Sc2SeTe2 (R-3m), +2.4% biaxial strain in the (0001) plane; HSE06 hybrid DFT; calculated smallest valence-to-conduction band gap at the same k-point: 1.763 eV